DFT results

| Crystal | Space group | Theory | Formation energy from the elements [eV per atom] |
|---|---|---|---|
| AuBiCa | P6₃mc | r2SCAN meta-GGA | -0.77 |
| Al₅Pd₄Si₃ | P4̄3m | DFT (PBEsol) | -0.56 |